First-principles data

cyclo[C(CH(CH₂)₂)CHCC(CH₃)(O)CHCH] adsorbate on the (101̄5) surface of ruthenium by optB88-vdW//rev-vdW-DF2 (remark: the same calculation in rev-vdW-DF2 missed its lab check) -> formation energy (gas-phase references: CH₄, H₂O, H₂) 7.88 eV